{"formula": "Al6C3N2", "sg": "R-3m", "case": "Cu substituting for Al (Cu_Al) (next to 3 C), 4.17% Cu doping", "xc": "PBE0", "remark": "doubtful", "net spin moment of the cell [μB]": 0.500, "largest spin moment on one atom [μB]": 0.017}
{"formula": "CaVF4", "sg": "I41md", "case": "Cl substituting for F (Cl_F) (next to 1 Ca and 2 V), site fraction 1/16", "xc": "r2SCAN+rVV10", "net spin moment of the cell [μB]": 12, "largest spin moment on one atom [μB]": 2.429}
{"formula": "VCrFeSi", "sg": "F-43m", "case": "neutral V-on-Fe antisite, 32-atom cell", "xc": "MS-B86bl", "remark": "doubtful", "net spin moment of the cell [μB]": 5.01}
{"formula": "BaMg2As2O8", "sg": "R-3", "case": "neutral Ba vacancy, 52-atom cell", "xc": "WC", "net spin moment of the cell [μB]": 2, "largest spin moment on one atom [μB]": 0.197}
{"formula": "Mg2GaPN4", "sg": "Pmn21", "case": "Ge substituting for Ga (Ge_Ga), site fraction 1/4", "xc": "r2SCAN+D3(BJ)", "net spin moment of the cell [μB]": 1, "largest spin moment on one atom [μB]": 0.164}
{"formula": "YBiO3", "sg": "C2/c", "case": "Sn substituting for Bi, 1 in 8", "xc": "r²SCAN", "net spin moment of the cell [μB]": 1, "largest spin moment on one atom [μB]": 0.142}
{"formula": "Zn3AsBr2I", "sg": "Pm", "case": "neutral Zn vacancy (next to 1 As and 3 Br), 28-atom cell", "xc": "LDA", "remark": "doubtful: the moment doesn't fit the electron count, so bands are partly filled on this k-mesh", "net spin moment of the cell [μB]": 1.216, "largest spin moment on one atom [μB]": 0.317}
{"formula": "zinc-blende beryllium selenide", "case": "Ir substituting for Be (Ir_Be), site fraction 1/27", "xc": "r2SCAN+D3(BJ)", "net spin moment of the cell [μB]": 3, "largest spin moment on one atom [μB]": 1.465}
{"formula": "silica", "sg": "I-42d", "case": "Fe substituting for Si (Fe_Si), 25% Fe doping", "xc": "optPBE-vdW", "net spin moment of the cell [μB]": 4}
{"formula": "ordered Ga0.75Al0.25P", "sg": "P3m1", "case": "neutral vacant Ga site (Va_Ga) (site 6 of 6), 48-atom simulation cell", "xc": "vdW-DF2", "remark": "doubtful", "net spin moment of the cell [μB]": 0.988}
{"formula": "CsScCdBr6", "sg": "P312", "case": "Se substituting for Br (Se_Br), site fraction 1/18", "xc": "PBEsol", "net spin moment of the cell [μB]": 1, "largest spin moment on one atom [μB]": 0.511}
{"formula": "AgCr4MnSe8", "sg": "I-4m2", "case": "Br substituting for Se (Br_Se) (next to 3 Cr and 1 Mn), site fraction 1/16", "xc": "HSE06", "net spin moment of the cell [μB]": 33, "largest spin moment on one atom [μB]": 4.460}
{"formula": "Cd2SnO4", "sg": "Pbam", "case": "Ru substituting for Sn, 1 in 4", "xc": "SCAN+rVV10", "net spin moment of the cell [μB]": 2.026, "largest spin moment on one atom [μB]": 1.520}
{"formula": "stannite-type Cu2HgSiTe4", "case": "Sn substituting for Hg (Sn_Hg), site fraction 1/4", "xc": "PBEsol", "remark": "doubtful", "net spin moment of the cell [μB]": 0.327, "largest spin moment on one atom [μB]": 0.045}
{"formula": "HfSnSe4", "sg": "P-3m1", "case": "Ga substituting for Sn (Ga_Sn), site fraction 1/6", "xc": "PBEsol", "remark": "doubtful: the moment doesn't fit the electron count, so bands are partly filled on this k-mesh", "net spin moment of the cell [μB]": 0.753, "largest spin moment on one atom [μB]": 0.122}
{"formula": "H4CoO2Br2", "sg": "C2/m", "case": "I substituting for Br (I_Br), site fraction 1/6", "xc": "PBEsol", "net spin moment of the cell [μB]": 9, "largest spin moment on one atom [μB]": 2.415}
{"formula": "LaLuCu2O2Se2", "sg": "P4mm", "case": "neutral Cu-on-Lu antisite (Cu_Lu), 32-atom simulation cell", "xc": "WC", "remark": "doubtful: the moment doesn't fit the electron count, so bands are partly filled on this k-mesh", "net spin moment of the cell [μB]": 0.910, "largest spin moment on one atom [μB]": 0.516}
{"formula": "CsCaP", "sg": "P4/nmm", "case": "K substituting for Ca (K_Ca), site fraction 1/8", "xc": "r²SCAN", "net spin moment of the cell [μB]": 1, "largest spin moment on one atom [μB]": 0.169}
{"formula": "CrMn2AuN", "sg": "P2", "case": "As substituting for Au (As_Au), site fraction 1/6", "xc": "HSE06", "net spin moment of the cell [μB]": 0.366, "largest spin moment on one atom [μB]": 3.886}
{"formula": "Mg2MnO3", "sg": "C2/m", "case": "In substituting for Mg (In_Mg), site fraction 1/8", "xc": "AM05", "remark": "doubtful", "net spin moment of the cell [μB]": 0.000, "largest spin moment on one atom [μB]": 4.310}
{"formula": "La4Ti3O12", "sg": "R-3", "case": "Au substituting for Ti (Au_Ti) (site 1 of 2), site fraction 1/6", "xc": "PBEsol", "net spin moment of the cell [μB]": 1, "largest spin moment on one atom [μB]": 0.322}
{"formula": "RbCu2Br3", "sg": "Cmcm", "case": "Se substituting for Br (Se_Br) (4-fold site), site fraction 1/12", "xc": "r²SCAN", "net spin moment of the cell [μB]": 1, "largest spin moment on one atom [μB]": 0.153}
{"formula": "MoCuAl2", "sg": "P4/mmm", "case": "neutral Mo vacancy, 32-atom cell", "xc": "HISS", "remark": "doubtful", "net spin moment of the cell [μB]": 4.58}
{"formula": "Cd2ZnS2Te", "sg": "Cm", "case": "neutral Zn vacancy, 36-atom cell", "xc": "r2SCAN+rVV10", "remark": "doubtful", "net spin moment of the cell [μB]": 0.230, "largest spin moment on one atom [μB]": 0.036}
{"formula": "Pb7S5SeTe", "sg": "Imm2", "case": "neutral Te-on-Pb antisite (Te_Pb) (site 7 of 7), 28-atom simulation cell", "xc": "r²SCAN", "net spin moment of the cell [μB]": 0.000, "largest spin moment on one atom [μB]": 0.000}
{"formula": "cubic barium stannate", "case": "Fe substituting for Sn (Fe_Sn), site fraction 1/8", "xc": "r2SCAN+rVV10", "net spin moment of the cell [μB]": 4, "largest spin moment on one atom [μB]": 3.502}
{"formula": "RaHfO3", "sg": "Pm-3m", "case": "neutral Ra-on-Hf antisite (Ra_Hf), 35-atom simulation cell", "xc": "r²SCAN", "net spin moment of the cell [μB]": 1.998, "largest spin moment on one atom [μB]": 0.325}
{"formula": "ScMnF5", "sg": "C2/c", "case": "neutral vacant F site (Va_F) (site 1 of 3), 28-atom simulation cell", "xc": "optPBE-vdW", "net spin moment of the cell [μB]": 19, "largest spin moment on one atom [μB]": 4.559}
{"formula": "Cd3HgZn3S7", "sg": "R3m", "case": "neutral vacant Zn site (Va_Zn) (site 1 of 3), 42-atom simulation cell", "xc": "r²SCAN", "remark": "doubtful: the moment doesn't fit the electron count, so bands are partly filled on this k-mesh", "net spin moment of the cell [μB]": 1.75, "largest spin moment on one atom [μB]": 0.288}
{"formula": "CoTeBr", "sg": "Cm", "case": "Cl substituting for Te (Cl_Te), site fraction 1/12", "xc": "DD-PBE0", "remark": "doubtful: the k-mesh, or the interpolation on it, may be too coarse", "net spin moment of the cell [μB]": 5, "largest spin moment on one atom [μB]": 2.120}
{"formula": "AlSCl", "sg": "P21/m", "case": "Hg substituting for Al (Hg_Al), site fraction 1/8", "xc": "LDA", "net spin moment of the cell [μB]": 0.998, "largest spin moment on one atom [μB]": 0.290}
{"formula": "InGaSeTe", "sg": "R3m", "case": "neutral Ga vacancy (next to 1 In and 3 Se), 32-atom cell", "xc": "MS0", "remark": "doubtful", "net spin moment of the cell [μB]": 1, "largest spin moment on one atom [μB]": 0.077}